DFT results

At the optB88-vdW//rev-vdW-DF2 level, the reaction chain-C6* → CCCCC* + C* on Si-terminated IrSi(011) (axes b < a < c) (chain-C6: a chain of bare carbon atoms) (remark: not checked against measurements) shows a ΔE_r (each adsorbed species calculated separately) of 1.42 eV.

At the optB88-vdW//rev-vdW-DF2 level, the ligand dissociation step Ta(cyclo[CCHCHCHCH])(CO)₄(ad) → cyclo[CCHCHCHCH](ad) + Ta(CO)₄(ad) on the Si-terminated (10-12) facet of TaSi₂ (remark: this method puts whole depositions too far uphill; the surface itself rearranges) shows a ΔE_r (each adsorbed species calculated separately) of -0.28 eV.

At the r2SCAN+rVV10//rev-vdW-DF2 level, Rh(211): cyclo[CCH₂CH₂CHCHCH₂CH₂CH]* → cyclo[CCH₂CH₂CHCHCHCH₂CH]* + H* (remark: not checked against measurements; the slab's lower magnetic state isn't used) shows a ΔE_r (each adsorbed species calculated separately) of -0.32 eV.

At the RPBE//rev-vdW-DF2 level, the surface reaction RhH(PF₃)₄* → Rh(PF₃)₄* + H* on the Si-terminated MnP-type RhSi(011) surface (axes b < a < c) (remark: this method puts whole depositions too far uphill) shows a ΔE_r (each adsorbed species calculated separately) of 0.35 eV.

At the optB88-vdW//r2SCAN+rVV10 level, the reaction Ru(tmm)(CO)3 → Ru(CO)3* + tmm* (Ru(tmm)(CO)3 = tricarbonyl(trimethylenemethane)ruthenium) at a full inhibitor layer of 2,2,6,6-tetramethyl-3,5-heptanedione (enol) (bound by Hthd → C11H19O2* + ½ H2; 1.3 per nm²) on bare Cu(111) (1.48 nm² cell) (remark: not checked against measurements; the inhibitors move aside, over an unknown barrier) shows a reaction energy with the products still adsorbed, referenced to the separated reactants of -0.83 eV.

At the ωB97M-V//r2SCAN+rVV10 level, the reaction C4H12NOSi* + H2O → C4H13NOSi + OH* at a full inhibitor layer of bis(dimethylamino)dimethylsilane (bound by SiMe2(NMe2)2 + H* → SiC4H12N* + C2H7N; 3.1 per nm²) on amorphous Ta₂O₅ with 4.7×10¹⁴ OH/cm² (in-plane cell area 1.27 nm²) (remark: r2SCAN+rVV10 missed its lab check on layers' densities and losses; one patch of a glass that a learned potential made; the slab has a lower form) shows a reaction energy with the products still adsorbed, referenced to the separated reactants of 0.71 eV, an E(separated products) − E(separated reactants) of 1.40 eV and a desorption energy E_des of the gas-phase product of 0.69 eV.

According to rev-vdW-DF2//r2SCAN+rVV10, the etch step (*N)Si(OH)3 + H2O(g) → *NH + Si(OH)4(g) (H2O breaking the last Si-N back bond; once the site has reacted with 2 H2O) on amorphous Si3N4 with 4.3 NH2 and 4.3 NH per nm² (at the Si that starts bonded to O at 1.62, O at 1.64, O at 1.64 and N at 1.75 Å, whose 1.75 Å bond breaks, 1.16 nm² cell) (remark: not checked against measurements; its edge-sharing tetrahedra may be unusually reactive; one patch of a glass that a learned potential made; one site of one small amorphous model; the surface is metastable, as it has a lower form) has a net energy change from isolated reactants to isolated products of 0.07 eV, a final-state energy relative to the separated reactants (products still adsorbed) of -1.04 eV and a desorption energy E_des of the volatile product of 1.11 eV.

At the r2SCAN+rVV10//rev-vdW-DF2 level, SiBr₃Cl* decomposition to SiBr₃* + Cl* on the Si termination of C49-TiSi₂(021) in the a < c < b cell setting (remark: not checked against measurements) shows a ΔE_r (each adsorbed species calculated separately) of -1.36 eV.

At the r2SCAN+rVV10 level, the reaction [C6H17N2Si]* + HfCl4 → Cl* + [C6H17N2Si]HfCl3* at a full inhibitor layer of bis(dimethylamino)dimethylsilane (bound by SiMe2(NMe2)2 → SiC6H17N2* + ½ H2; 1.9 per nm²) on Ru (0001), bare (in-plane cell area 1.57 nm²) (remark: not checked against measurements) shows a reaction energy with the products still adsorbed, referenced to the separated reactants of -0.72 eV.

At the optB88-vdW//rev-vdW-DF2 level, the elementary step CHCHCHC* → CHCHCC* + H* at the Al/Ir-terminated (110) surface of IrAl (remark: not checked against measurements) shows a ΔE_r (each adsorbed species calculated separately) of 0.09 eV.

At the r2SCAN+rVV10//rev-vdW-DF2 level, SiH_ads → H_ads + Si_ads on Si-precovered Mo(110), with 14.3 × 10^14 Si atoms/cm² already on the surface (slab cell with a surface area of 1.12 nm²) (remark: not checked against measurements; the surface itself rearranges; the layer rearranges into a higher form than its reference, and a lower one may exist) shows a ΔE_r (each adsorbed species calculated separately) of -0.30 eV.

According to optB88-vdW//rev-vdW-DF2, dissociation of adsorbed CH₂CH into C₂H₂* and H* on Si-terminated NbSi₂(10-12) (remark: not checked against measurements) has a ΔE_r (each adsorbed species calculated separately) of -0.12 eV.

At the r2SCAN+rVV10 level, the reaction SiH2Cl2(g) → SiH2Cl* + Cl* (dissociative adsorption; SiH2Cl goes to the Si atom and Cl to the Sb atom) at the two atoms of one dimer (bare Si and bare Sb) on otherwise H-covered Si(001)-2×1 (2.36 nm² cell) (remark: not checked against measurements; other bonds change too; the surface rearranged as it relaxed) shows an energy of the product relative to the separated reactants of -0.05 eV.

At the HSE06-D3(BJ)//r2SCAN+rVV10 with a CCSD(T) cluster correction level, the etch step (*Si)2(*SiCl)Si• + F2(g) → (*Si)2(*SiCl)SiF + F(g) (the dangling bond taking F from F2) on Si(100)-(2×1), with one Cl on each dimer atom (1.18 nm² cell) (remark: not checked against measurements; its electronic state is in doubt; other bonds change too) shows an E(adsorbed products) − E(separated reactants) of -7.56 eV and a desorption energy of the product molecule of 3.34 eV.

According to rev-vdW-DF2, the surface reaction Al(N(CH₃)₂)(C5H5)* → Al(N(CH₃)₂)* + C5H5* on NiAl(110) (Al/Ni termination) (remark: this method puts whole depositions too far uphill) has a ΔE_r (each adsorbed species calculated separately) of 0.57 eV.

At the r2SCAN+rVV10 level, the reaction [C4H10O3P]* + Ru(tmm)(CO)3 → [C4H10O3P]Ru(tmm)(CO)2* + CO (Ru(tmm)(CO)3 = tricarbonyl(trimethylenemethane)ruthenium) at a full inhibitor layer of butylphosphonic acid (bound by BuPO3H2 + OH* → PC4H10O3* + H2O; 3.4 per nm²), less one molecule per cell, on amorphous SiO₂ with 4.1×10¹⁴ OH/cm² (in-plane cell area 1.45 nm²) (remark: not checked against measurements; one patch of a glass that a learned potential made; the slab has a lower form) shows a reaction energy with the products still adsorbed, referenced to the separated reactants of 0.61 eV and an E(separated products) − E(separated reactants) of 0.84 eV.

According to RPBE//rev-vdW-DF2, splitting of chemisorbed SiF₄ into adsorbed SiF₃ and a fluorine adatom on Si-terminated MoSi₂(112) with the tetragonal structure (remark: not checked against measurements) has a ΔE_r (each adsorbed species calculated separately) of -0.93 eV.

At the r2SCAN+rVV10//rev-vdW-DF2 level, *SiBr₂N(CH₃)₂ → *N(CH₃)₂ + *SiBr₂ on the Si-terminated (110) facet of Mo₃Si (remark: not checked against measurements) shows a ΔE_r (each adsorbed species calculated separately) of 0.35 eV.

According to rev-vdW-DF2//r2SCAN+rVV10, the reaction C6H11* + H2 → C6H12 + H* at a full inhibitor layer of 3-hexyne (bound by hexyne + H* → C6H11*; 2.8 per nm²) on Cu₂O(100) with 5.6 bridging OH/nm² (model of native copper oxide) (in-plane cell area 1.43 nm²) (remark: r2SCAN+rVV10 missed its lab check on layers' densities and losses) has an E(separated products) − E(separated reactants) of -0.22 eV.

According to r2SCAN+rVV10//rev-vdW-DF2, *N₂H₄ + *F → *NH₂NH + *HF on W(110) (remark: not checked against measurements) has a ΔE_r (each adsorbed species calculated separately) of 0.33 eV.

According to rev-vdW-DF2, the reaction cyclo[CH2CH2CH2CH2CH2CH2]* → cyclo[CH2CH2CH2CH2CH2CH]* + H* on Ir(111) (remark: not checked against measurements) has a ΔE_r (each adsorbed species calculated separately) of -0.11 eV.

According to optB88-vdW//rev-vdW-DF2, the reaction CH2CCH* → CH2CC* + H* on Mo/N-terminated β-Mo2N(001) (remark: not checked against measurements; the program warned about an electronic state) has a ΔE_r (each adsorbed species calculated separately) of -0.10 eV.

According to rev-vdW-DF2, the reaction cyclo[CH2CH2CH2CH2CH2]* → cyclo[CH2CH2CH2CH2CH]* + H* on Hf/N-terminated HfN(100) (remark: not checked against measurements; the program warned about an electronic state) has a ΔE_r (each adsorbed species calculated separately) of -0.20 eV.

According to ωB97M-V//r2SCAN+rVV10, the reaction O-H* + SiMe3(NMe2) → O-SiMe3* + HNMe2 (first ligand exchange) on hydroxylated α-Al2O3(1-102), with 4.1 terminal OH and 4.1 bridging OH per nm² (in-plane supercell area 1.22 nm²) (remark: not checked against measurements) has a best-site reaction energy including product desorption, from separated reactants to separated products (best of the sites found) of -1.11 eV.